Calculated properties

compound, theory, remark, "Ru–Cl distance in the transition state, breaking bond [Å]", Al-Cl bond length in the transition state (forming bond) [Å], modulus of the imaginary harmonic frequency of the transition structure on a rigid slab [cm^-1], net Bader charge of the adsorbate at the transition state [e], ΔZPE‡ (forward) [eV]
formation of Al(N(CH3)2)2Cl* and RuCl(CO)3* from Al(N(CH3)2)2* and RuCl2(CO)3* on the Al/Ru termination of RuAl(110), rev-vdW-DF2, "the barrier may be too low, as DFT didn't follow the whole path", 2.42, 3.39, 96, -2.42, -0.02